Crystal & Symmetry & System & Method & Remark & Result \\
\hline
rhodium bromide (RhBr$_3$) & C2/m, no. 12 & 2D slab, N = 2 layers & rVV10 & - & cleaving energy 0.32 J m-2 \\
antifluorite Mg$_2$Ge & - & Re$_\text{Mg}$ defect, site fraction 1/16 & HSE12s & doubtful: a hybrid seldom loses a moment, so this one has probably kept a false state from its start & computed energy gap between occupied and unoccupied states 0.000 eV; M$_{tot}$ per cell 0.000 Bohr magnetons; maximum spin magnetic moment on a single atom 0.000 Bohr magnetons \\